Calculated properties

Fe3Se (Cmcm)
functional: PBEsol
electronic DOS in a window of about ±0.2 eV centered on the Fermi energy: 0.911 states/eV per atom
spin polarization ratio near the Fermi energy: -21.11 %
arithmetic mean of the Voigt and Reuss shear moduli: 56.79 GPa
VRH-averaged elastic modulus E: 150.9 GPa
largest local spin magnetic moment μ_spin: 2.702 Bohr magnetons
Poisson's ratio νH in the Hill approximation: 0.329